DFT results

Crystal  System  Functional  Remark  ¹⁷O quadrupolar coupling constant C_Q [MHz]
amorphous InGaZnO4  O atom (bonded to 1 In and 2 Ga; 3.91 Å from the defect) at an O vacancy holding two H (charge 0; as two H on metals; the missing O was bonded to 2 Ga and 1 Zn; nearest metals Ga at 1.7 Å, Ga at 1.9 Å, Zn at 2.0 Å, Zn at 3.8 Å and In at 3.9 Å)  LAK on r²SCAN geometries  such values missed their lab check; a learned potential made the glass  4.65